Simulation summary

An ordered monolayer of the carboxylic acid C5H10O2 (R-COOH → RCOO* + ½ H2, R = butyl) on pristine (0001) facet of Re (surface density 4.36 molecules per nm², 2 in each cell) was studied in rev-vdW-DF2 (remark: this kind of calculation missed its lab check; such changes were mostly too negative), where its overlayer-induced change in work function ΔW equals -1.55 eV.

an Re atom occupying an Pd site in amorphous Pd80Si20 (mean value over the sites sampled) was studied in r²SCAN (remark: not checked against measurements; a learned potential made the glass; some hops differ from the host atom's; only 1 site gave a value; sites were chosen for an easy hop of the host's atom), where its binding energy with an adjacent palladium vacancy, positive when binding is favorable equals -0.27 eV.

Within r2SCAN with HSE06 band edges + a polaron self-interaction correction, Er on Zr's site in HfZrO4 (P21) (an ordered alloy) (remark: a charge may not be stable; such peaks were too low in GaN; this method missed its lab check on levels) is found to have an emission peak energy for radiative electron capture in charge state 0 of 3.91 eV.

Within transition-state theory on rev-vdW-DF2//r2SCAN+rVV10, the reaction O-H* + Ni(EtCp)2 → O-Ni(EtCp)* + EtCpH (first ligand exchange) on silanol-terminated SiO2(101) in the α-cristobalite structure, α_OH = 4.9 OH/nm² (single silanols only) (1.63 nm² surface cell) (remark: r2SCAN+rVV10 missed its lab check on barriers; a higher saddle may lie on the way; the products lie above the transition state) is found to have a log k (base 10, s⁻¹) referenced to the adsorbed state, T = 100 °C of 1.1, a log k (base 10, s⁻¹) referenced to the adsorbed state, T = 200 °C of 3.4, a log k (base 10, s⁻¹) referenced to the adsorbed state, T = 300 °C of 4.9 and a log k (base 10, s⁻¹) referenced to the adsorbed state, T = 400 °C of 6.0.

Within LAK on r2SCAN geometries, an O atom (neighbours Ga at 1.84 Å (which has 4 O), Zn at 1.95 Å (4 O), In at 2.04 Å (5 O); 2.58 Å from the defect) at interstitial H (charge -1; as H on metal; nearest metals Zn at 1.7 Å, Ga at 1.7 Å, Zn at 2.6 Å, Ga at 3.2 Å and In at 3.3 Å) in amorphous In-Ga-Zn oxide (In:Ga:Zn = 1:1:2) (remark: such values missed their lab check; a learned potential made the glass; usually not the lowest form at this charge; includes a lasting rearrangement of the glass) is found to have a ¹⁷O NMR quadrupolar coupling parameter C_Q of 3.89 MHz and a quadrupolar asymmetry parameter η_Q of 0.44.

Within HSE, a nearest-neighbor In_Hf–Sc_Hf pair in monoclinic hafnium dioxide (charge -1, spin 1/2, about C1 symmetry, nucleus: Sc with 7 O at 2.09 to 2.26 Å, part of the defect, 2.1 Å from the atom with the most spin) (remark: transition-metal guests' couplings missed their lab check; a lower, rearranged state exists) is found to have a ⁴⁵Sc principal hyperfine coupling constant (smallest in magnitude) of -14.6 MHz, an intermediate-magnitude principal value of the ⁴⁵Sc hyperfine tensor of -15.8 MHz, a largest-magnitude principal value of the ⁴⁵Sc hyperfine tensor of -17.2 MHz and a core-polarisation contribution to A_iso(⁴⁵Sc) of 1.96 MHz.

Within r²SCAN, Ir on N's site in NbN (P-6m2) is found to have a Bader charge on Ir of -1.16 e, a local magnetic moment on Ir of 0 Bohr magnetons, a relaxation volume ΔV_rel of 17.1 Å^3, a minimum Ir-Nb distance of 2.40 angstrom and a minimum Ir-N distance of 2.95 angstrom.

gaseous MoCl3(OEt) (name: trichloro(ethoxo)molybdenum) was studied in CCSD(T)//ωB97X-D3(BJ) (remark: not checked against measurements), where its vertical IE equals 8.20 eV, its adiabatic ionization energy (AIE) equals 7.90 eV, its EA_vert equals 1.38 eV, its adiabatic electron affinity (EA_a) equals 2.41 eV and its first VDE of the corresponding monoanion equals 3.19 eV.

RuCl4 on O-precovered Ru(0001) (9.8 O/nm²) (surface cell area 1.02 nm²) was studied in RPBE//rev-vdW-DF2 (remark: the same calculation in rev-vdW-DF2 missed its lab check on clean surfaces; it may split as it lands), where its adsorption energy penalty vs. the clean surface (positive = weaker binding) equals 3.72 eV.

Within rev-vdW-DF2, the reaction Hf(CH3O)(MeCp)2(CH3)* → Hf(cyclo[C(CH2)CHCHCHCH])(CH3O)(MeCp)(CH3)* + H* on Hf/N-terminated HfN(100) is found to have a transition-state C–H bond length for the bond being broken of 1.65 angstrom, a ν_imag of the transition state (magnitude, slab frozen) of 1078 cm⁻¹, a q_Bader(ads) at the TS of -1.23 e and a ZPE correction to E_a,fwd of -0.16 eV.

Within ωB97M-V/SMD//B3LYP-D4, the wet-etch step in which aqueous OH⁻ breaks the Si-Ge bond of the SiGe cluster model SiH2(GeH3)-GeH3 (6 extra explicit H2O, [etchant] = 1 M, direct, adduct-free alternative to the lowest pathway found) (remark: this method missed its lab check; ωB97M-V's barriers for Ge and SiGe are far above those from measured etch rates) is found to have a Gibbs free energy barrier at 25 °C (largest rise from the reactants or any preceding minimum) of 58.4 kJ mol⁻¹.

Within optB88-vdW//rev-vdW-DF2, HiPr-amd adsorbed on Al-terminated NiAl(100) (HiPr-amd: N,N'-diisopropylacetamidine) (remark: the same calculation in rev-vdW-DF2 missed its lab check on binding energies) is found to have a G_ads (harmonic), 10 Pa, 200 °C of -1.25 eV, a G_ads (harmonic), 10 Pa, 300 °C of -0.91 eV and a G_ads (harmonic), 10 Pa, 400 °C of -0.57 eV.

Cl on O's site next to Zr on Al's site in α-Al2O3 (R-3c) (charge +1, spin 1/2, about C1 symmetry, nucleus: O with 3 Al at 1.83 to 1.95 Å and 1 Zr at 2.09 Å, 2.09 Å from the atom with the most spin) was studied in HSE, where its isotropic hyperfine parameter a for ¹⁷O equals -4.84 MHz, its anisotropic part b of the ¹⁷O hyperfine interaction (A∥ = a_iso + 2b) equals -5.65 MHz, its nuclear quadrupole coupling constant of ¹⁷O equals -2.58 MHz, its electric field gradient asymmetry parameter equals 0.66, its net spin within the atom's Voronoi cell equals 0.059 electrons and its N_s↑ − N_s↓ in the atom's PAW sphere equals 0.001 electrons.

Mg-Hf co-doped wurtzite GaN with 16.7% Mg and 16.7% Hf on the cation sites ((0001) film, biaxial strain ε = 0%, one quasi-random cation arrangement in a Ga32Mg8Hf8N48 cell) was studied in r2SCAN+rVV10 (remark: not checked against measurements), where its thickness-mode electromechanical coupling coefficient kt² equals 9.1 %.

Within r2SCAN+rVV10, β-Si3N4(10-10) with 4.5 NH2 and 4.5 NH per nm², after replacing 3.0 NH2 per nm² by F (1.32 nm² cell) is found to have a mean QTAIM (Bader) atomic charge in the starting surface, surface Si subsequently bonded to 1 added F of 3.21 e, an avg. Bader partial charge, surface Si carrying 1 added F, after modification of 3.26 e, an avg. Si-N back bond length, surface before modification, intact bonds, surface Si with 1 added F of 1.733 angstrom and a mean bond distance from surface Si carrying 1 added F to its back-bonded N neighbors, intact bonds, after modification of 1.712 angstrom.

a (V_O + 2F) defect near the interface of orthorhombic HfO2(100) on an amorphous SiO2 layer (within orthorhombic-phase HfO2 at a distance of 0.7 Å from interface 1) was studied in HISS (remark: one site in one model; includes a wider rearrangement of the stack; involves a charge at which the stack's own anions bond to each other; the same calculation in HSE06 missed its lab check), where its (+2/+1) charge transition level above the VBM of orthorhombic HfO2 equals 2.27 eV.